CdSe (P63/mmc)
functional: GGA-PBEsol
computed energy gap: 0.0 eV
measured: CdSe (P63mc): band gap 1.8 eV (0 K)

cubic perovskite KTaO3, +1% biaxial strain in the (110) plane, other dimensions held
functional: GGA-PBEsol
computed energy gap: 2.0 eV
measured: KTaO3 (Pm-3m): band gap 3.6 eV (n-type)

NbRu2Al3 (P4/mmm), +1.12% shear strain between [001] and [100]
functional: HSE06
computed energy gap: 0.0 eV

AlAgF6 (R-3)
functional: HLE17
computed energy gap: 0.0 eV

Sc5AgS8 (F-43m), -1% biaxial strain in the (111) plane
functional: HSE06
computed energy gap: 2.4 eV

CN (Pnnm)
functional: r²SCAN
computed energy gap: 4.1 eV

MoTa3Co7Cu (P3m1)
functional: GGA-PBEsol
computed energy gap: 0.0 eV

Cs2BaZn2S4 (C2/m)
functional: HSE06
computed energy gap: 3.3 eV

Au3Cu (Pmmn), +1.6% biaxial strain in the (001) plane
functional: optPBE-vdW
computed energy gap: 0.0 eV
measured: unstrained Au3Cu (ordered L1_2, Pm-3m): band gap 0 eV (metallic, no gap)

1T-Li2NiO2, spins parallel
functional: HSE06
computed energy gap: 4.9 eV

MgVO3 (Cmcm), +2.4% biaxial strain in the (100) plane, other dimensions held
functional: CAM-B3LYP
computed energy gap: 7.5 eV

RbSrSb (P63/mmc), on the lattice of KSrSb
functional: HSE12
computed energy gap: 1.3 eV

chalcopyrite AgGaS2
functional: GGA-PBEsol
computed energy gap: 1.0 eV
measured: band gap 2.63 eV (chalcopyrite, direct)

SrSbO3 (C2/m)
functional: r²SCAN
computed energy gap: 1.3 eV

La2TaNbO8 (C2), -0.8% biaxial strain in the (100) plane
functional: r²SCAN
computed energy gap: 4.2 eV

LaPd4Ag (F-43m)
functional: GGA-PBEsol
computed energy gap: 0.0 eV